Calculated properties

## NbO-type MoN
r²SCAN results
Fermi-level DOS projected onto Mo 4d orbitals (per eV per Mo atom): 0.66
Fermi-level DOS projected onto N 2p orbitals (per eV per N atom): 0.064

## La2Y2Ru [C2/m], 99Ru Mössbauer spectrum
r²SCAN results
δ(Ru) relative to metallic Ru: 0.33 mm/s
e²qQ for Ru: -0.66 mm/s
Vzz(Ru): -8.46 ×10²¹ V/m²
ηQ(Ru): 0.07

## La7Co2Ag2 [#44]
r²SCAN results
imaginary part of the interband dielectric function at 0.5 eV: 114
imaginary part of the interband dielectric function at 0.75 eV: 68
imaginary part of the interband dielectric function at 1 eV: 46
imaginary part of the interband dielectric function at 1.25 eV: 33
imaginary part of the interband dielectric function at 1.5 eV: 28
imaginary part of the interband dielectric function at 2 eV: 20

## AgAlO2 [Pna21]
r²SCAN results
DOS effective mass md* of the conduction band: 0.39 m_e
conduction band effective density of states Nc at 300 K: 6.1e+18 cm⁻³
energy separation to the next conduction band: 3.32 eV
effective mass of holes: 3.3 m_e
valence band DOS mass: 5.2 m_e
effective DOS Nv (T = 300 K): 3e+20 cm⁻³